First-principles data

SrBi2ZrO6 [R3], Sn substituting for Bi (site 2 of 2), 1 in 8
functional: HSE
a-axis length: 6.013 Å
unit-cell edge length c: 15.31 Å
mean distance between the dopant and its 6 nearest neighbours: 2.370 Å
atomic volume change ΔΩ/Ω0: -1.396 %

Nb4InC2Se [P-6m2]
functional: r²SCAN
a-axis length: 3.276 Å
unit-cell edge length c: 13.17 Å
mass per unit volume: 7.996 g cm⁻³
mean nearest-neighbor separation: 2.369 Å
minimum interatomic distance: 2.192 Å

Sr6Ca11LuAs12 [P31m]
functional: r²SCAN
a-axis length: 8.289 Å
unit-cell edge length c: 15.29 Å

tetragonal magnesium cadmium zinc telluride MgCdZn2Te4 [I-4]
functional: r²SCAN
a-axis length: 6.336 Å
unit-cell edge length c: 12.52 Å